## Ti3CoPt2Si3 in P3m1, +2% equibiaxial strain in (0001)
PET-OMAD-S (machine-learned potential) results
average volume per atom: 16.3 Å3/atom